Simulation summary

optB88-vdW//rev-vdW-DF2 predicts that the dissociation of adsorbed CH₃N into adsorbed CH₂N and H on the Co/Si-terminated CoSi₂(110) surface (remark: the same calculation in rev-vdW-DF2 missed its lab check) has an activation barrier relative to the adsorbed reactant of 1.26 eV.

optB88-vdW//rev-vdW-DF2 predicts that the reaction HCOOH* → HCO* + OH* on Ir(111) precovered with 1.9 (Cp) per nm² (1.61 nm² cell) (remark: the same calculation in rev-vdW-DF2 missed its lab check on clean surfaces' barriers; the layer has a lower arrangement that the search missed) has an activation barrier relative to the adsorbed reactant of 0.27 eV and a reverse barrier referenced to the products adsorbed separately of 0.31 eV.

rev-vdW-DF2 predicts that the reaction RuF5* → RuF4* + F* on Ru/Si-terminated CsCl-type RuSi(110) precovered with 7.2 CH3 per nm² (0.97 nm² cell) (remark: this method missed its lab check on clean surfaces' barriers; the surface itself rearranges; the layer rearranges into a higher form than its reference, and a lower one may exist; the saddle has no imaginary mode on a rigid slab; the saddle is mainly another motion than the bond's breaking) has an activation barrier relative to the adsorbed reactant of 0.62 eV.

rev-vdW-DF2 gives the reaction Rh(hfac)(CO)2* → Rh(CF3C(O)CC(CF3)O)(CO)2* + H* on Rh(111) precovered with 0.6 hfac per nm² (1.57 nm² cell, hfac: hexafluoroacetylacetonate) (remark: this method missed its lab check on clean surfaces' barriers) an activation barrier relative to the adsorbed reactant of 1.31 eV, an apparent activation energy relative to the gas-phase reactant of -1.93 eV and an E_TS(covered) − E_TS(clean), both relative to the gas phase of 0.09 eV.

optB88-vdW//rev-vdW-DF2 gives the step HCHO* → HCO* + H* on hfac-precovered Ru(0001) (1.3 hfac/nm²) (1.59 nm² cell, hfac: hexafluoroacetylacetonate) (remark: the same calculation in rev-vdW-DF2 missed its lab check on clean surfaces' barriers) an activation barrier relative to the adsorbed reactant of 0.20 eV and a reverse barrier referenced to the products adsorbed separately of 0.53 eV.

r²SCAN+rVV10//rev-vdW-DF2 gives the reaction Ni(cyclo[C(CHCH3)CHCHCHCH])(EtCp)* → Ni(EtCp)* + cyclo[C(CHCH3)CHCHCHCH]* on Al-terminated Ni2Al3(10-11) (remark: the same calculation in rev-vdW-DF2 missed its lab check) an activation barrier relative to the adsorbed reactant of 0.35 eV.

RPBE//rev-vdW-DF2 predicts that the reaction Mo(CH2CHCH2)Cp(CO)2* → MoCp(CO)2* + CH2CHCH2* on Mo(110) precovered with 4.6 NH per nm² (1.75 nm² cell) (remark: the barrier may be too high, as the path starts above the reactants' lowest state; the saddle has no imaginary mode on a rigid slab) has an activation barrier relative to the adsorbed reactant of 0.40 eV and an apparent activation energy relative to the gas-phase reactant of -1.35 eV.

rev-vdW-DF2 predicts that dissociation of adsorbed AlCl₃ into AlCl₂* and Cl* on Al-terminated RuAl(100) bearing 11.2 CO per nm² (1.07 nm² cell) (remark: this method missed its lab check on clean surfaces' barriers; it may split as it lands; the saddle has no imaginary mode on a rigid slab; the layer rearranges into a higher form than its reference, and a lower one may exist) has an activation barrier relative to the adsorbed reactant of 1.54 eV.